Calculated properties

formula, case, method, Si 3p contribution to the hole orbital after ionisation without geometry relaxation [%], Zr 4d contribution to the hole orbital after ionisation without geometry relaxation [%], C 2p contribution to the hole orbital after ionisation without geometry relaxation [%], Zr 5s contribution to the hole orbital after ionisation without geometry relaxation [%], H 1s contribution to the hole orbital after ionisation without geometry relaxation [%], Si 3s contribution to the hole orbital after ionisation without geometry relaxation [%]
gaseous Zr(SiMe3)(OMe)3, name: trimethoxo(trimethylsilyl)zirconium, ωB97M-V//ωB97X-D3(BJ), 42, 21, 10, 9, 8, 4